First-principles data

A film, in (110) orientation, of AlCoFe₄ (about 8 Å thick, with Ga for the outermost Al) was studied in DFT (r2SCAN), where its magnetic moment equals 2.1 Bohr magnetons per atom. a PtCo(112̄0) slab in R3m (4.0 Å film) was studied in DFT-PBEsol, where its magnetic moment equals 1.2 Bohr magnetons per atom. MnBaAs₂O₈ in C2/m was studied in hybrid DFT (HSE06) (remark: not the ground state), where its magnetic moment equals 0.2 Bohr magnetons per atom. Within DFT-PBEsol, CuTa2O6 in P-1 (remark: doubtful) is found to have a magnetic moment of 0.1 Bohr magnetons per atom. an IrCaO₄(010) slab in P2₁/c (5.1 Å film) was studied in HSE12s, where its magnetic moment equals 0.2 Bohr magnetons per atom. The (311) surface of Ni3In in Pm-3m (4.4 Å film) was studied in DFT (r2SCAN), where its magnetic moment equals 0.3 Bohr magnetons per atom. Within DFT-PBEsol, a CuNi₂Co(110) slab in P4/mmm (5.2 Å film) is found to have a magnetic moment of 0.8 Bohr magnetons per atom. Within DFT (r2SCAN), a FeNaFr₂Cl₆(110) slab in Fm3̄m (7.3 Å film) is found to have a magnetic moment of 0.5 Bohr magnetons per atom. Within DFT-PBEsol, AgCu₂Co₇ in Amm2 is found to have a magnetic moment of 1.1 Bohr magnetons per atom. a CrLiRb₂I₆(101̄0) slab in P3̄m1 (20.5 Å film) was studied in DFT-PBEsol, where its magnetic moment equals 0.3 Bohr magnetons per atom. A two-dimensional structure of CuC₄N₂H₄Cl₂ in C2/m (2 layers) was studied in HISS, where its magnetic moment equals 0.1 Bohr magnetons per atom. Within LDA (VWN), a sheet of CdI2-type VBr2 in P-3m1 (1 layer) (remark: not the ground state) is found to have a magnetic moment of 1.0 Bohr magnetons per atom.